At the PBE phonon scattering with HSE06-matched bands in an energy-diffusion equation level, a 1.6 µm GaP film with a doping density of 1 × 10^15 cm^-3 shows an electrons' drift velocity at breakdown of 0.732 10⁷ cm/s.